Computed values

Q: What does r2SCAN+rVV10 give for YPSe3S (space group P-1)?
A: The shear modulus is 12.8 GPa, the Young's modulus is 32.4 GPa, the Poisson ratio is 0.27, the density is 4.17 g/cm³, the hydrostatic bulk modulus is 20.4 GPa and the universal anisotropy index is 2.5.